- AlV2C MAX phase: DFT (LDA) computed band gap 0.0 eV [experiment: band gap = 0 eV (MAX phase, a metal, no gap)]
- ScSbSTe2 [R3m]: PBE+D3(BJ) (remark: doubtful) density of states within about 0.2 eV of the Fermi level 0.019 states/eV per atom
- GeSe, sheet, +2.25% uniaxial strain along a shortest lattice vector: HSE06@PBE ionization potential 4.6 eV
- PbFe2TiO6 [R3]: MACE-MPA-0 (machine-learned potential) volume 12 Å³ per atom
- rock salt AgF [Fm-3m], +1.2% axial strain in the [001] direction: DFT (LDA) (remark: doubtful) density of states within about 0.2 eV of the Fermi level 0.250 states/eV per atom
- hexagonal SnAlMg6 [P-6m2], (11-20)-plane biaxial strain: +2.25%: DFT-PBE density of states within about 0.2 eV of the Fermi level 0.392 states/eV per atom, energy relative to the unstrained cell 5.038 meV/atom, mean in-plane stress, positive in tension 1.573 GPa
- monoclinic Ga3InCu4O8 [C2/m], (001)-plane biaxial strain: -1.6%: DFT (LDA) longest distance from Cu to its first shell of neighbours 1.810 Å, strain normal to the (001) plane 1.831 %
- orthorhombic NiRb2Te2 [Immm], -1% axial strain in the [010] direction: MACE-MPA-0 (machine-learned potential) energy relative to the unstrained cell 0.263 meV/atom, uniaxial stress, positive in tension -0.240 GPa
- hexagonal Cd2SSe [P6_3mc]: DFT-PBEsol (remark: without LO-TO splitting) top optical phonon 287 cm⁻¹
- orthorhombic HgZn2MgSe4 [Pmm2], (001)-plane biaxial strain: -0.5%: HSE06@PBE computed band gap 1.5 eV
- BaMgTi2O6 [Pmm2]: BLYP (remark: doubtful) hole mass (harmonic mean over directions) 1.633 m_e
- rhombohedral AlCuC2O6 [R-3], +1.5% (0001) biaxial strain, out-of-plane dimension fixed: DFT-PBEsol energy relative to the unstrained cell 4.282 meV/atom, mean in-plane stress, positive in tension 4.896 GPa
- orthorhombic Co2Sc2Ba4O9 [Fmmm]: PBE+U largest spin moment on one atom 2.490 μB
- 1T-ZrSe2 [P-3m1]: r2SCAN+rVV10 elastic constant C33 37.25 GPa, elastic constant C44 10.83 GPa, Poisson's ratio (Hill average) 0.219
- AlN, (10-10)-plane biaxial strain: -1.6%: HSEsol computed band gap 5.4 eV [experiment: unstrained AlN (wurtzite, P63mc): band gap = 6.28 eV (300 K)]
- rhombohedral Pb6PAs3 [R-3m], (0001)-plane biaxial strain: +1.5%: rev-vdW-DF2 volume 35 Å³ per atom
- rhombohedral Be3CdSSe3 [R3m]: DFT (LDA) energy of formation -0.7 eV per atom
- tetragonal HgCdBr4 [P-4m2], +1.5% (001) biaxial strain, out-of-plane dimension fixed: HSE06@PBE computed band gap 2.8 eV
- delta-NbN: SCAN (remark: doubtful: it includes the strain energy of another functional's geometry) energy of formation -1.1 eV per atom [experiment: NbN (hexagonal): formation enthalpy = -55.9 kcal/mol (298 K)]
- rhombohedral RhMo [R-3m], (0001)-plane biaxial strain: +2%: DFT (r2SCAN) density of states within about 0.2 eV of the Fermi level 0.881 states/eV per atom, mean Fermi velocity 6.091 10⁵ m/s
- monoclinic TaScAs2I2 [Pm], pressure: 1 GPa: DFT (r2SCAN) computed smallest direct gap 1.007 eV
- Mg4SSe3 [Pm], -3.6% uniaxial strain along [001]: DFT-PBEsol lattice constant a 6.743 Å, lattice constant b 4.244 Å, lattice constant c 6.966 Å, density 3.050 g/cm³, mean distance to the nearest neighbour 2.499 Å, shortest distance from Se to its first shell of neighbours 2.538 Å
- rhombohedral ZrHf4N5 [R-3m]: DFT-PBEsol density of states within about 0.2 eV of the Fermi level 0.304 states/eV per atom
- WO2, 2D form: DFT-PBE mean in-plane Young's modulus of the sheet 238.1 N/m